Calculated properties

Q: What does r2SCAN+U+rVV10 give for CaFe$_2$O$_4$ in Pnma?
A: The ΔH$_f$ is -2.21 eV/atom.
Experimentally, it has a formation enthalpy of -363.37 kcal/mol (298 K).